| crystal | method | remark | adatom migration barrier for hopping in the most favourable direction [eV] |
|---|---|---|---|
| P monomer on Ag(111) | GGA-PBEsol | the same calculation in r2SCAN+rVV10 missed its lab check on barriers | 0.141 |
| single Cl atom adsorbed on monolayer 1T-SnS2 | r2SCAN+rVV10 | this method missed its lab check on barriers | 0.392 |
| a single W adatom on Ru(0001) with Ir in a quarter of its top layer | GGA-PBEsol | not checked against measurements; the added element's arrangement is assumed | 0.721 |